## carbon (Fd-3m, #227), substitutional Ru impurity, charge -1, spin 1/2, about C3v symmetry, nucleus: C with 3 C at 1.49 to 1.51 Å and 1 Ru at 1.83 Å, 1.83 Å from the atom with the most spin, mean of 3 alike
PBEsol on HSE06 geometries results
isotropic ¹³C hyperfine coupling a: 1.28 MHz
axial ¹³C hyperfine coupling b (A∥ = a + 2b): 2.26 MHz
net spin on the atom (in its Voronoi cell): 0.028 electrons